## CoNiZnAl (P4mm)
r²SCAN results
real permittivity ε′ at 633 nm: -6.1
imaginary part of the dielectric function at 633 nm: 17

## Sc2GaN (R-3m)
r²SCAN results
real permittivity ε′ at 633 nm: 3.6
imaginary part of the dielectric function at 633 nm: 12

## Ca$_{3}$Bi$_{2}$Sb (P6$_{3}$/mcm, hexagonal)
r2SCAN+rVV10 results
real permittivity ε′ at 633 nm: 3.4
imaginary part of the dielectric function at 633 nm: 0.76

## La$_{2}$Ni$_{3}$AuSn$_{4}$ (P$\bar{4}$m2, tetragonal)
r²SCAN results
real permittivity ε′ at 633 nm: -0.67
imaginary part of the dielectric function at 633 nm: 16

## ScHf5Zr6 (Cmmm)
r²SCAN results
real permittivity ε′ at 633 nm: -6.3
imaginary part of the dielectric function at 633 nm: 16

## In2Ta2NbS6 (R32)
r²SCAN results
real permittivity ε′ at 633 nm: 8.7
imaginary part of the dielectric function at 633 nm: 11

## V4W5Cr (P4/mmm)
r²SCAN results
real permittivity ε′ at 633 nm: 1.3
imaginary part of the dielectric function at 633 nm: 26

## Sc$_{4}$NiCu$_{2}$Zn (R$\bar{3}$m, rhombohedral)
r²SCAN results
real permittivity ε′ at 633 nm: -0.48
imaginary part of the dielectric function at 633 nm: 8.6

## MgZr3 (Pmmn)
r²SCAN results
real permittivity ε′ at 633 nm: -1.8
imaginary part of the dielectric function at 633 nm: 24

## SrPd$_{2}$Al$_{3}$ (Cmcm, orthorhombic)
r²SCAN results
real permittivity ε′ at 633 nm: -1.2
imaginary part of the dielectric function at 633 nm: 14

## Ba₂NiRuO₆ (Fm3̄m, #225)
r2SCAN+U results
real permittivity ε′ at 633 nm: 10
imaginary part of the dielectric function at 633 nm: 5.7

## CuNiO$_{2}$ (P6$_{3}$/mmc, hexagonal)
r2SCAN+U results
real permittivity ε′ at 633 nm: -0.39
imaginary part of the dielectric function at 633 nm: 5.2

## Ce$_{2}$AmBi$_{3}$ (P$\bar{3}$m1, trigonal)
r2SCAN+rVV10 results
real permittivity ε′ at 633 nm: 8.4
imaginary part of the dielectric function at 633 nm: 11

## Y$_{2}$VNi$_{9}$ (P4/mmm, tetragonal)
r²SCAN results
real permittivity ε′ at 633 nm: 9.5
imaginary part of the dielectric function at 633 nm: 35

## Sc$_{2}$Pd$_{3}$In$_{2}$ (R$\bar{3}$m, rhombohedral)
r²SCAN results
real permittivity ε′ at 633 nm: -3.0
imaginary part of the dielectric function at 633 nm: 19

## LaScSb2 (R-3m)
r2SCAN+rVV10 results
real permittivity ε′ at 633 nm: 8.8
imaginary part of the dielectric function at 633 nm: 13

## CaRhBi$_{2}$ (P4/nmm, tetragonal)
r2SCAN+rVV10 results
real permittivity ε′ at 633 nm: -9.9
imaginary part of the dielectric function at 633 nm: 16

## Ba$_{3}$Au$_{2}$In$_{3}$ (Cmcm, orthorhombic)
r²SCAN results
real permittivity ε′ at 633 nm: -0.25
imaginary part of the dielectric function at 633 nm: 13

## HfTa$_{5}$C$_{6}$ (C2/m, monoclinic)
r²SCAN results
real permittivity ε′ at 633 nm: -8.0
imaginary part of the dielectric function at 633 nm: 7.9

## ordered Mg$_{0.8}$Zn$_{0.2}$Au (P4/mmm, tetragonal)
r²SCAN results
real permittivity ε′ at 633 nm: -28
imaginary part of the dielectric function at 633 nm: 17

## CuZnAl (Imm2, orthorhombic)
r²SCAN results
real permittivity ε′ at 633 nm: -20
imaginary part of the dielectric function at 633 nm: 24

## Cu$_{5}$P (C2/m, monoclinic)
r²SCAN results
real permittivity ε′ at 633 nm: -12
imaginary part of the dielectric function at 633 nm: 22

## MgGaSi (Pnma, orthorhombic)
r²SCAN results
real permittivity ε′ at 633 nm: -8.1
imaginary part of the dielectric function at 633 nm: 28

## Ca2YZn9 (R-3m)
r²SCAN results
real permittivity ε′ at 633 nm: -17
imaginary part of the dielectric function at 633 nm: 17